Computed values

r2SCAN run on baddeleyite (ZrO2), complex of a Ta-on-Zr substitution and a Si-on-Zr substitution, in its lowest form at each charge (remark: not checked against measurements) finished: relaxation volume (charge state +1, electron reservoir at the VBM) = -5.2 Å^3, trace of the relaxation volume tensor for q = +1, EF at the CBM = -5.1 Å^3, gradient of formation energy against tensile biaxial strain, (001) plane, charge +1, p-type limit (EF at VBM) = 159 meV/%, strain coefficient of the formation energy for uniaxial stress along [100], tension positive, charge state q = +1, EF = VBM = 21 meV/%
DD-r2SCAN run on Si, complex of C at an interstitial site and a substitutional Sb impurity, in its lowest form at each charge finished: relaxation volume (charge state -1, electron reservoir at the VBM) = 16.5 Å^3, trace of the relaxation volume tensor for q = -1, EF at the CBM = 19.2 Å^3, (dE_f/dε_∥)_min over orientations, (001) biaxial strain, tension positive, q = -1, EF = E_VBM = -227 meV/%, upper bound over defect orientations of the formation energy change per unit tensile biaxial strain in the (001) plane, charge -1, Fermi level at VBM = 68 meV/%, strain derivative of the defect formation energy for uniaxial stress along [110] (tensile strain positive), charge state -1, EF at the VBM, minimum over defect orientations = -111 meV/%, max. dE_f/dε over orientations (uniaxial stress ∥ [110], tensile ε > 0, q = -1, EF = E_VBM) = 65 meV/%
HSEsol run on cuprite Cu2O, complex of an O vacancy and a Cl-on-O substitution, in its lowest form at each charge (remark: not checked against measurements) finished: V_rel (q = 0) = -9.6 Å^3
DD-r2SCAN run on alpha-Al2O3 (R-3c), complex of an Y-on-Al substitution and a N-on-O substitution, in its lowest form at each charge (remark: not checked against measurements) finished: relaxation volume (charge state +1, electron reservoir at the VBM) = 15.3 Å^3, trace of the relaxation volume tensor for q = +1, EF at the CBM = 23.3 Å^3, gradient of formation energy against tensile biaxial strain, (001) plane, charge +1, p-type limit (EF at VBM) = -348 meV/%, strain derivative of the defect formation energy for uniaxial stress along [100] (tensile strain positive), charge state +1, EF at the VBM, minimum over defect orientations = -196 meV/%, max. dE_f/dε over orientations (uniaxial stress ∥ [100], tensile ε > 0, q = +1, EF = E_VBM) = -83 meV/%
HSE06 run on monoclinic HfO2 (P21/c), Lu on Hf's site next to interstitial Li, in its lowest form at each charge (remark: not checked against measurements) finished: relaxation volume (charge state +1, electron reservoir at the VBM) = 8.6 Å^3, trace of the relaxation volume tensor for q = +1, EF at the CBM = 8.6 Å^3
DD-r2SCAN run on GaP, Sn-on-P substitution, in its lowest form at each charge (remark: not checked against measurements) finished: V_rel (q = 0) = 15.5 Å^3, dE_f/dε for biaxial strain in the (001) plane, tension positive, q = 0 = -100 meV/%, lowest slope of formation energy vs. tensile strain among defect orientations, uniaxial stress along [110], charge 0 = -71 meV/%, maximum ∂E_form/∂ε over orientations, uniaxial tension along [110] with lateral relaxation, charge state 0 = -27 meV/%
r2SCAN run on MoSi2 (I4/mmm), P interstitial migration, on the way P takes a site of Si and pushes that atom out, at the highest saddle for diffusion in three dimensions, P next to 2 Si and 4 Mo, host Si displaced off the lattice sites (remark: rough, from a coarse k-mesh) finished: relaxation volume = 24.4 Å^3
r2SCAN run on Ru2Al3 (I4/mmm), Ar interstitial migration, at the highest saddle for diffusion in three dimensions, Ar next to 4 Al and 2 Ru (remark: rough, from a coarse k-mesh) finished: relaxation volume = 27.7 Å^3